DFT results

r2SCAN, with independent particles run on LaThSbS [#160] finished: k_film(193 nm) = 1.86, film n at 193 nm = 2.09
r²SCAN run on WFe2B2 [#136] finished: mass per unit volume = 10.79 g/cm3, energy above the lowest-energy combination of other phases = 118 meV per atom, cohesive energy per atom = 6.13 eV/atom, Fermi-level density of states = 0.44 per eV per atom
r2SCAN+rVV10 run on HgZnBe2Te4 [#7] finished: mass per unit volume = 6.25 g/cm3, energy above the lowest-energy combination of other phases = 15 meV per atom, cohesive energy per atom = 2.90 eV/atom
HSE run on Ca2HfSnN4 [#12] finished: minimum direct CB1–CB2 splitting near the CBM (HSE06, up to 5 eV) = 0.68 eV, limited electron m*_DOS (HSE06) = 0.58 m0